When diffusion of the Si vacancy along the (131) twin boundary in C54 TiSi2 (cell setting with a < b < c) is calculated with r²SCAN (remark: not checked against measurements), the segregation energy from the same defect in bulk TiSi2 (negative if bound) is -1.29 eV.